First-principles data

With DFT (r2SCAN), we obtain for an In atom (with a share of the trapped electrons; neighbours O at 2.17, 2.19, 2.24 and 2.30 Å; nearest metal In at 2.86 Å; 5.88 Å from the defect) at interstitial H (charge -1; as a hydroxyl; nearest metals In at 2.6 Å, In at 2.6 Å, In at 2.8 Å, In at 2.9 Å and In at 3.3 Å) in amorphous In-Ga oxide (In:Ga = 2:1) (remark: not checked against measurements; a learned potential made the glass; metals trap two of the electrons, and in HSE06 such forms are almost never as stable as charge +1; without the cell's charged background, about 0.2 eV higher per unit of positive charge; with the core hole its sign may differ) an initial-state ΔBE(In 1s) vs. the In mean in the defect-free film of 0.21 eV and an initial-state ΔBE(In 1s) vs. the same atom without the defect of 0.07 eV.
With DFT (r2SCAN), we obtain for an In atom (bonded to 6 O; 2.55 Å from the defect) at interstitial H (charge +1; as a hydroxyl; nearest metals In at 2.4 Å, In at 2.6 Å, Zn at 2.8 Å, In at 2.8 Å and In at 2.8 Å) in a-In-Zn-O (cation ratio In:Zn = 5:1) (remark: not checked against measurements; a learned potential made the glass; without the cell's charged background, about 0.2 eV higher per unit of positive charge; with the core hole its sign may differ) an initial-state ΔBE(In 1s) vs. the In mean in the defect-free film of 0.03 eV and an initial-state ΔBE(In 1s) vs. the same atom without the defect of 0.26 eV.
With DFT (r2SCAN), we obtain for an In atom (bonded to 6 O; 3.35 Å from the defect) at an O vacancy (charge 0; the missing O was bonded to 1 In and 2 Ga; nearest metals Ga at 1.5 Å, In at 1.5 Å, Ga at 2.5 Å, Ga at 3.3 Å and In at 3.4 Å) in amorphous In-Ga oxide (In:Ga = 1:2) (remark: not checked against measurements; a learned potential made the glass; with the core hole its sign may differ) an initial-state ΔBE(In 1s) vs. the In mean in the defect-free film of -0.19 eV and an initial-state ΔBE(In 1s) vs. the same atom without the defect of -0.15 eV.
Calculations on an In atom (bonded to 4 O and 1 H; to 5 O without the defect; 1.92 Å from the defect) at an O vacancy with one H 3.2 Å away (charge -1; as H on metal; the missing O was bonded to 3 In and 1 Ga; the metals nearest to the vacant site are Zn at 1.4 Å, In at 1.8 Å, In at 2.3 Å, Ga at 3.0 Å and Ga at 3.5 Å) in InGaZnO4 in a low-density amorphous state at 5.53 g/cm³ with DFT (r2SCAN) (remark: not checked against measurements; a learned potential made the glass; metals trap two of the electrons, and in HSE06 such forms are almost never as stable as charge +1; includes a lasting rearrangement of the glass; without the cell's charged background, about 0.2 eV higher per unit of positive charge; with the core hole its sign may differ) yield an initial-state ΔBE(In 1s) vs. the In mean in the defect-free film of 0.30 eV and an initial-state ΔBE(In 1s) vs. the same atom without the defect of 0.55 eV.
Calculations on an In atom (bonded to 6 O; 3.47 Å from the defect) at an O vacancy holding one H (charge -1; as H on metal; the missing O was bonded to 2 In and 1 Ga; nearest metals Ga at 1.9 Å, In at 2.3 Å, In at 2.5 Å, In at 3.6 Å and Ga at 3.7 Å) in a-In-Ga-O (cation ratio In:Ga = 1:1) with DFT (r2SCAN) (remark: not checked against measurements; a learned potential made the glass; it may ionize in a larger cell; metals trap two of the electrons, and in HSE06 such forms are almost never as stable as charge +1; without the cell's charged background, about 0.2 eV higher per unit of positive charge; with the core hole its sign may differ) yield an initial-state ΔBE(In 1s) vs. the In mean in the defect-free film of 0.30 eV and an initial-state ΔBE(In 1s) vs. the same atom without the defect of 0.08 eV.
Calculations on an In atom (bonded to 5 O; to 6 O without the defect; 2.62 Å from the defect) at an O vacancy holding two H (charge +2; as one H on metal and a hydroxyl; the missing O was bonded to 4 In; nearest metals In at 1.9 Å, In at 2.0 Å, In at 2.4 Å, In at 2.6 Å and In at 3.3 Å) in a-In-Zn-O (cation ratio In:Zn = 2:1) with DFT (r2SCAN) (remark: not checked against measurements; a learned potential made the glass; includes a lasting rearrangement of the glass; without the cell's charged background, about 0.2 eV higher per unit of positive charge; with the core hole its sign may differ) yield an initial-state ΔBE(In 1s) vs. the In mean in the defect-free film of -0.31 eV and an initial-state ΔBE(In 1s) vs. the same atom without the defect of 0.14 eV.
Calculations on an In atom (bonded to 4 O; 3.81 Å from the defect) at an O vacancy holding one H (charge -1; as H on metal; the missing O was bonded to 3 Ga; nearest metals Ga at 1.5 Å, Ga at 2.1 Å, Ga at 2.4 Å, Ga at 3.7 Å and Ga at 3.8 Å) in amorphous In-Ga-Zn oxide (In:Ga:Zn = 1:4:1) with DFT (r2SCAN) (remark: not checked against measurements; a learned potential made the glass; metals trap two of the electrons, and in HSE06 such forms are almost never as stable as charge +1; without the cell's charged background, about 0.2 eV higher per unit of positive charge; with the core hole its sign may differ) yield an initial-state ΔBE(In 1s) vs. the In mean in the defect-free film of 0.01 eV and an initial-state ΔBE(In 1s) vs. the same atom without the defect of -0.19 eV.
With DFT (r2SCAN), we obtain for an In atom (bonded to 5 O; to 6 O without the defect; 3.44 Å from the defect) at an O vacancy with one H 2.0 Å away (charge -1; as H on metal; the missing O was bonded to 1 In, 1 Ga and 1 Zn; the metals nearest to the vacant site are Zn at 1.6 Å, Ga at 1.7 Å, In at 2.3 Å, Zn at 3.4 Å and In at 3.4 Å) in amorphous In-Ga-Zn oxide (In:Ga:Zn = 5:1:6) (remark: not checked against measurements; a learned potential made the glass; it may ionize in a larger cell; metals trap two of the electrons, and in HSE06 such forms are almost never as stable as charge +1; without the cell's charged background, about 0.2 eV higher per unit of positive charge; with the core hole its sign may differ) an initial-state ΔBE(In 1s) vs. the In mean in the defect-free film of -0.20 eV and an initial-state ΔBE(In 1s) vs. the same atom without the defect of -0.21 eV.
With DFT (r2SCAN), we obtain for an In atom (bonded to 6 O; 3.85 Å from the defect) at an O vacancy (charge +2; the missing O was bonded to 4 In; nearest metals In at 2.3 Å, In at 2.4 Å, In at 2.6 Å, In at 2.7 Å and Ga at 3.3 Å) in amorphous oxide with a metal composition of In:Ga:Zn = 3:2:1 (remark: not checked against measurements; a learned potential made the glass; the structure isn't a minimum in HSE06; without the cell's charged background, about 0.2 eV higher per unit of positive charge; with the core hole its sign may differ) an initial-state ΔBE(In 1s) vs. the In mean in the defect-free film of 0.55 eV and an initial-state ΔBE(In 1s) vs. the same atom without the defect of 0.24 eV.
With DFT (r2SCAN), we obtain for an In atom (with a share of the trapped electrons; neighbours O at 2.14, 2.27, 2.28, 2.37 and 2.38 Å; nearest metal Zn at 2.76 Å; 1.83 Å from the defect) at an O vacancy (charge 0; the missing O was bonded to 2 In and 2 Zn; nearest metals Zn at 1.6 Å, Zn at 1.8 Å, In at 1.8 Å, In at 2.5 Å and Zn at 3.7 Å) in amorphous oxide with a metal composition of In:Ga:Zn = 3:1:1 (remark: not checked against measurements; a learned potential made the glass; with the core hole its sign may differ) an initial-state ΔBE(In 1s) vs. the In mean in the defect-free film of 0.47 eV and an initial-state ΔBE(In 1s) vs. the same atom without the defect of 0.31 eV.
Calculations on an In atom (bonded to 7 O; 2.88 Å from the defect) at interstitial H (charge +1; as a hydroxyl; nearest metals Zn at 2.5 Å, In at 2.5 Å, Ga at 2.7 Å, In at 2.7 Å and In at 2.9 Å) in amorphous In-Ga-Zn oxide (In:Ga:Zn = 2:1:1) with DFT (r2SCAN) (remark: not checked against measurements; a learned potential made the glass; includes a lasting rearrangement of the glass; without the cell's charged background, about 0.2 eV higher per unit of positive charge; with the core hole its sign may differ) yield an initial-state ΔBE(In 1s) vs. the In mean in the defect-free film of -0.10 eV and an initial-state ΔBE(In 1s) vs. the same atom without the defect of 0.26 eV.
Calculations on an In atom (bonded to 5 O; 3.41 Å from the defect) at interstitial H (charge +1; as a hydroxyl; nearest metals In at 2.6 Å, In at 2.6 Å, In at 2.6 Å, In at 2.7 Å and In at 2.8 Å) in amorphous form of In2O3 with DFT (r2SCAN) (remark: not checked against measurements; a learned potential made the glass; without the cell's charged background, about 0.2 eV higher per unit of positive charge; with the core hole its sign may differ) yield an initial-state ΔBE(In 1s) vs. the In mean in the defect-free film of 0.07 eV and an initial-state ΔBE(In 1s) vs. the same atom without the defect of 0.08 eV.
Calculations on an In atom (bonded to 6 O; 3.50 Å from the defect) at an O vacancy (charge 0; the missing O was bonded to 2 Ga and 1 Zn; nearest metals Ga at 1.5 Å, Ga at 1.7 Å, Zn at 2.1 Å, Ga at 3.2 Å and In at 3.5 Å) in amorphous oxide with a metal composition of In:Ga:Zn = 10:1:1 with DFT (r2SCAN) (remark: not checked against measurements; a learned potential made the glass; it may ionize in a larger cell; with the core hole its sign may differ) yield an initial-state ΔBE(In 1s) vs. the In mean in the defect-free film of 0.20 eV and an initial-state ΔBE(In 1s) vs. the same atom without the defect of 0.08 eV.
With DFT (r2SCAN), we obtain for an In atom (bonded to 5 O; 3.78 Å from the defect) at an O vacancy holding one H (charge -1; as H on metal; the missing O was bonded to 1 In and 3 Zn; nearest metals Zn at 1.7 Å, Zn at 1.9 Å, Zn at 2.0 Å, In at 2.4 Å and Zn at 3.6 Å) in amorphous oxide with a metal composition of In:Ga:Zn = 1:1:4 (remark: not checked against measurements; a learned potential made the glass; it may ionize in a larger cell; metals trap two of the electrons, and in HSE06 such forms are almost never as stable as charge +1; includes a lasting rearrangement of the glass; without the cell's charged background, about 0.2 eV higher per unit of positive charge; with the core hole its sign may differ) an initial-state ΔBE(In 1s) vs. the In mean in the defect-free film of 0.19 eV and an initial-state ΔBE(In 1s) vs. the same atom without the defect of 0.06 eV.
Calculations on an In atom (bonded to 6 O; 3.39 Å from the defect) at an O vacancy (charge +2; the missing O was bonded to 2 In and 2 Zn; nearest metals Zn at 1.8 Å, In at 2.6 Å, Zn at 2.6 Å, In at 2.7 Å and In at 3.4 Å) in amorphous In-Ga-Zn oxide (In:Ga:Zn = 2:1:3) with DFT (r2SCAN) (remark: not checked against measurements; a learned potential made the glass; includes a lasting rearrangement of the glass; without the cell's charged background, about 0.2 eV higher per unit of positive charge; with the core hole its sign may differ) yield an initial-state ΔBE(In 1s) vs. the In mean in the defect-free film of -0.26 eV and an initial-state ΔBE(In 1s) vs. the same atom without the defect of -0.08 eV.
With DFT (r2SCAN), we obtain for an In atom (with a share of the trapped electrons; neighbours O at 2.15, 2.26, 2.30, 2.37 and 2.62 Å; nearest metal In at 2.90 Å; 2.84 Å from the defect) at interstitial H (charge -1; as a hydroxyl; nearest metals Zn at 2.6 Å, Zn at 2.7 Å, Ga at 2.7 Å, In at 2.8 Å and Ga at 2.9 Å) in amorphous In-Ga-Zn oxide (In:Ga:Zn = 1:3:2) (remark: not checked against measurements; a learned potential made the glass; metals trap two of the electrons, and in HSE06 such forms are almost never as stable as charge +1; without the cell's charged background, about 0.2 eV higher per unit of positive charge; with the core hole its sign may differ) an initial-state ΔBE(In 1s) vs. the In mean in the defect-free film of 0.72 eV and an initial-state ΔBE(In 1s) vs. the same atom without the defect of 0.81 eV.
With DFT (r2SCAN), we obtain for an In atom (bonded to 5 O; 3.11 Å from the defect) at an O vacancy (charge 0; the missing O was bonded to 3 In; nearest metals In at 1.7 Å, In at 2.1 Å, In at 2.5 Å, In at 3.1 Å and In at 3.1 Å) in amorphous In-Ga-Zn oxide (In:Ga:Zn = 4:1:1) (remark: not checked against measurements; a learned potential made the glass; it may ionize in a larger cell; with the core hole its sign may differ) an initial-state ΔBE(In 1s) vs. the In mean in the defect-free film of 0.19 eV and an initial-state ΔBE(In 1s) vs. the same atom without the defect of 0.12 eV.
Calculations on an In atom (bonded to 6 O; 3.94 Å from the defect) at an O vacancy (charge +2; the missing O was bonded to 3 In and 1 Ga; nearest metals In at 2.1 Å, In at 2.2 Å, In at 2.6 Å, Ga at 2.6 Å and In at 3.6 Å) in a-In-Ga-O (cation ratio In:Ga = 3:1) with DFT (r2SCAN) (remark: not checked against measurements; a learned potential made the glass; without the cell's charged background, about 0.2 eV higher per unit of positive charge; with the core hole its sign may differ) yield an initial-state ΔBE(In 1s) vs. the In mean in the defect-free film of 0.34 eV and an initial-state ΔBE(In 1s) vs. the same atom without the defect of 0.29 eV.
With DFT (r2SCAN), we obtain for an In atom (bonded to 5 O; 3.81 Å from the defect) at an O vacancy (charge +2; the missing O was bonded to 1 Ga and 3 Zn; nearest metals Zn at 2.1 Å, Zn at 2.3 Å, Ga at 2.9 Å, Zn at 2.9 Å and Zn at 3.4 Å) in amorphous oxide with a metal composition of In:Ga:Zn = 1:1:2 (remark: not checked against measurements; a learned potential made the glass; without the cell's charged background, about 0.2 eV higher per unit of positive charge; with the core hole its sign may differ) an initial-state ΔBE(In 1s) vs. the In mean in the defect-free film of -0.10 eV and an initial-state ΔBE(In 1s) vs. the same atom without the defect of -0.01 eV.
Calculations on an In atom (bonded to 5 O; to 6 O without the defect; 2.29 Å from the defect) at an O vacancy holding one H (charge +1; as H on metal; the missing O was bonded to 3 In and 1 Ga; nearest metals Ga at 1.9 Å, In at 2.2 Å, In at 2.3 Å, In at 2.7 Å and Zn at 3.0 Å) in amorphous In-Ga-Zn oxide (In:Ga:Zn = 3:1:2) with DFT (r2SCAN) (remark: not checked against measurements; a learned potential made the glass; without the cell's charged background, about 0.2 eV higher per unit of positive charge; with the core hole its sign may differ) yield an initial-state ΔBE(In 1s) vs. the In mean in the defect-free film of 0.35 eV and an initial-state ΔBE(In 1s) vs. the same atom without the defect of 0.26 eV.
With DFT (r2SCAN), we obtain for an In atom (bonded to 6 O; 3.84 Å from the defect) at interstitial H (charge -1; as H on metal; nearest metals Zn at 1.6 Å, In at 2.2 Å, Zn at 2.4 Å, Zn at 3.1 Å and In at 3.3 Å) in a-In-Zn-O (cation ratio In:Zn = 1:2) (remark: not checked against measurements; a learned potential made the glass; usually not the lowest form at this charge; without the cell's charged background, about 0.2 eV higher per unit of positive charge; with the core hole its sign may differ) an initial-state ΔBE(In 1s) vs. the In mean in the defect-free film of -0.14 eV and an initial-state ΔBE(In 1s) vs. the same atom without the defect of -0.03 eV.
Calculations on an In atom (bonded to 5 O; 2.47 Å from the defect) at an O vacancy (charge +2; the missing O was bonded to 2 In, 1 Ga and 1 Zn; nearest metals Ga at 1.6 Å, Zn at 1.9 Å, In at 2.5 Å, In at 2.7 Å and In at 3.3 Å) in amorphous oxide with a metal composition of In:Ga:Zn = 2:1:2 with DFT (r2SCAN) (remark: not checked against measurements; a learned potential made the glass; includes a lasting rearrangement of the glass; without the cell's charged background, about 0.2 eV higher per unit of positive charge; with the core hole its sign may differ) yield an initial-state ΔBE(In 1s) vs. the In mean in the defect-free film of 0.48 eV and an initial-state ΔBE(In 1s) vs. the same atom without the defect of 0.24 eV.
With DFT (r2SCAN), we obtain for an In atom (bonded to 4 O; to 5 O without the defect; 2.75 Å from the defect) at an O vacancy holding one H (charge +1; as H on metal; the missing O was bonded to 2 In and 2 Ga; nearest metals Ga at 1.9 Å, In at 2.3 Å, Ga at 2.5 Å, In at 2.8 Å and Ga at 3.6 Å) in amorphous oxide with a metal composition of In:Ga:Zn = 2:3:1 (remark: not checked against measurements; a learned potential made the glass; without the cell's charged background, about 0.2 eV higher per unit of positive charge; with the core hole its sign may differ) an initial-state ΔBE(In 1s) vs. the In mean in the defect-free film of 0.26 eV and an initial-state ΔBE(In 1s) vs. the same atom without the defect of 0.33 eV.
With DFT (r2SCAN), we obtain for an In atom (bonded to 5 O; 2.85 Å from the defect) at interstitial H (charge +1; as a hydroxyl; nearest metals Zn at 2.4 Å, Zn at 2.5 Å, In at 2.6 Å, In at 2.9 Å and Zn at 2.9 Å) in amorphous In-Zn oxide (In:Zn = 1:3) (remark: not checked against measurements; a learned potential made the glass; includes a lasting rearrangement of the glass; without the cell's charged background, about 0.2 eV higher per unit of positive charge; with the core hole its sign may differ) an initial-state ΔBE(In 1s) vs. the In mean in the defect-free film of -0.19 eV and an initial-state ΔBE(In 1s) vs. the same atom without the defect of -0.09 eV.
Calculations on an In atom (bonded to 5 O; 3.18 Å from the defect) at interstitial H (charge -1; as a hydroxyl; nearest metals In at 2.5 Å, In at 2.7 Å, In at 2.8 Å, In at 2.8 Å and In at 3.1 Å) in a-In-Zn-O (cation ratio In:Zn = 1:1) with DFT (r2SCAN) (remark: not checked against measurements; a learned potential made the glass; it may ionize in a larger cell; metals trap two of the electrons, and in HSE06 such forms are almost never as stable as charge +1; without the cell's charged background, about 0.2 eV higher per unit of positive charge; with the core hole its sign may differ) yield an initial-state ΔBE(In 1s) vs. the In mean in the defect-free film of -0.06 eV and an initial-state ΔBE(In 1s) vs. the same atom without the defect of 0.07 eV.